Calculated properties

According to PET-OMAD-S (machine-learned potential), Cu₃Mg₃P₄ (space group P4̄3m, No. 215) has a lowest optical phonon at the zone centre (negative if imaginary) of -35.89 cm⁻¹.
According to EAM (force field), PtAl₂ (platinum dialuminide) (space group I4/mmm, No. 139) has a lowest optical phonon at the zone centre (negative if imaginary) of 164.7 cm⁻¹.
According to SevenNet-l3i5 (machine-learned potential), WAg3 (space group I4/mmm) has a lowest optical phonon at the zone centre (negative if imaginary) of 76.56 cm⁻¹.
At the rigid-ion Morse (force field) level, rutile stannic oxide (biaxially strained by +0.75% in the (110) plane) shows a lowest optical phonon at the zone centre (negative if imaginary) of 170.3 cm⁻¹.